Li-V-Ru compound LiV4Ru5 in P4/mmm, #123 | DFT (r2SCAN) | magnetisation μ0M 0.087 T | spin polarisation P(EF) 34 %
C14H11N5 in P-1, #2 | r2SCAN+rVV10 shifted to the HSE06 gap | principal refractive index at 589 nm (33° from b) 1.57 | n (λ = 589 nm, E at 51° to c) 2.09 | refractive index at 589 nm for light polarized at 37° to a 2.13
sodium cobalt selenide (Na2CoSe2) in Ibam, #72 | r2SCAN shifted to the HSE06 gap | a-axis refractive index at 589 nm 2.18 | index of refraction for b-polarized light (589 nm) 2.16 | index of refraction for c-polarized light (589 nm) 2.38
W-Pd-Au compound WPdAu in P4/nmm, #129 | DFT (r2SCAN) | imaginary part of the dielectric constant due to interband transitions at 3 eV 17 | imaginary part of the dielectric constant due to interband transitions at 5 eV 8.9
Fe3Ga in I4/mmm | DFT (r2SCAN) | reflection dip wavelength λ_dip 460 nm | reflectance at the local minimum of the reflection spectrum 50 %
Ca3La2N4 in C2/m | hybrid DFT (HSE06) | computed bandgap 0.38 eV
rhodium niobium silicide (Rh2NbSi) in P4/mmm, #123 | DFT (r2SCAN) | reflectivity at 450 nm 49 % | reflectivity at 550 nm 50 % | reflectivity at 633 nm 55 % | reflectivity at 650 nm 56 %
manganese indium plutonium oxide (MnIn2PuO8) in Cmmm, #65 | DFT (r2SCAN) | mh* (∥ c) 0.79 m₀ | effective mass of holes in the b direction 2.6 m₀ | m*h,a 7.2 m₀